## strontium palladium silicide (SrPd₂Si₂), (100)-oriented film, thickness t ≈ 8 Å
HISS+SOC results
density of states within about 0.2 eV of the Fermi level: 0.443 states/eV per atom

## Sn2S3Te (space group P1), Se substituting for Te (site 1 of 2), 1 in 4
DFT-r2SCAN results
remark: doubtful: it includes the strain energy of another functional's geometry
substitution energy: -0.58 eV

## TiAl3-type TaPd₃, point defect Mo_Pd (site 1 of 2), 1 out of 27
DFT-r2SCAN results
density of states within about 0.4 eV of the Fermi level: 0.448 states/eV per atom

## ordered Cd₀.₂₅Zn₀.₇₅S₀.₇₅Se₀.₂₅ (space group P3m1, no. 156), point defect Hg_Cd (next to 4 S), 1 out of 8
DFT (LDA) results
substitution energy: 0.79 eV

## LuCoO₃ perovskite (space group Pnma, no. 62), (100) face, 8.1-Å-thick slab
DFT-PBEsol results
calculated band gap: 0.00 eV

## gallium titanium oxide (Ga₂Ti₂O₇) (space group P2₁/c, no. 14), (010) face, 9.8-Å-thick slab
HSEsol results
ionization energy: 8.39 eV

## BaIrRhCu intermetallic (space group R3m, no. 160), (112̄0) face, 6.5-Å-thick slab
DFT-r2SCAN results
density of states within about 0.2 eV of the Fermi level: 0.720 states/eV per atom
spin polarisation near the Fermi level: -13.19 %
largest spin moment on one atom: 0.526 μB

## Pt₂NiAl₃ intermetallic (space group P4/mmm, no. 123)
SevenNet-0 (machine-learned potential) results
remark: doubtful: it relaxed to a cell whose proportions differ from the given one's by over 8%
volume: 13.8 Å³ per atom

## 2H-NbS₂ (space group P6₃/mmc, no. 194), point defect F_S, 1 out of 16
r2SCAN+rVV10 results
substitution energy: -2.30 eV

## rubidium platinum selenide (RbPt₂Se₃) (space group R3̄m, no. 166)
PET-OMat-S+D3(BJ) (machine-learned potential) results
volume: 26.3 Å³ per atom

## Cs2CaCd2S4 (space group C2/m), (010) surface, 6.3 Å film
HSE12 results
remark: doubtful: the cell's symmetry or starting geometry may have kept it from a lower structure
electron affinity: 2.21 eV

## strontium sulfide (SrS₃) (space group P4̄2₁m, no. 113)
DFT-HSE06 results
lattice constant a: 6.736 Å
lattice constant c: 3.964 Å
density: 3.394 g/cm³
mean distance to the nearest neighbour: 2.320 Å
shortest distance between two atoms: 2.060 Å